First-principles data

* BiSbSeTe2 [C2/m], -1.5% equibiaxial strain in (100): PBE+D3(BJ) lattice constant a 20.09 Å, lattice constant b 4.178 Å, lattice constant c 7.245 Å, density 7.317 g/cm³, mean distance to the nearest neighbour 2.983 Å, shortest distance from Te to its first shell of neighbours 2.955 Å
* ordered In0.5Ga0.5P [P3m1], -1.2% equibiaxial strain in (0001): PBEsol lattice constant a 3.938 Å, lattice constant c 6.632 Å, density 4.596 g/cm³, mean distance to the nearest neighbour 2.394 Å, shortest distance from P to its first shell of neighbours 2.352 Å, longest distance from P to its first shell of neighbours 2.540 Å
* KMn4O8 [C2/m]: PBE+U lattice constant a 10.35 Å, lattice constant b 5.815 Å, lattice constant c 7.424 Å, β of the conventional cell 117.1 °
* CoNa2O8Re2 [P-1]: PBE+U lattice constant a 4.988 Å, lattice constant b 6.171 Å, lattice constant c 6.637 Å
* Mo2NbS8W [Imm2]: PBE+D3(BJ) lattice constant a 3.189 Å, lattice constant b 23.89 Å, lattice constant c 5.531 Å, density 5.715 g/cm³, mean distance to the nearest neighbour 2.409 Å, shortest distance from Nb to its first shell of neighbours 2.436 Å
* TiCo6Ge3Si3 [P3m1], -1% biaxial strain in the (0001) plane: PBE lattice constant a 4.902 Å, lattice constant c 7.617 Å, density 7.369 g/cm³, mean distance to the nearest neighbour 2.395 Å, shortest distance from Si to its first shell of neighbours 2.353 Å, longest distance from Si to its first shell of neighbours 2.530 Å
* SeSn3Te2 [P-3m1], pressure: 8 GPa: PBEsol lattice constant a 4.210 Å, lattice constant c 10.16 Å, density 7.348 g/cm³, mean distance to the nearest neighbour 2.940 Å, shortest distance from Te to its first shell of neighbours 3.008 Å, longest distance from Te to its first shell of neighbours 3.014 Å
* HfS2Se2V, atomically thin sheet, uniaxially strained by -1% along a shortest lattice vector: PBEsol lattice constant a 3.422 Å, lattice constant b 6.013 Å, mean distance to the nearest neighbour 2.443 Å, height between the outermost atoms 3.113 Å, shortest distance from Hf to its first shell of neighbours 2.471 Å, longest distance from Hf to its first shell of neighbours 2.652 Å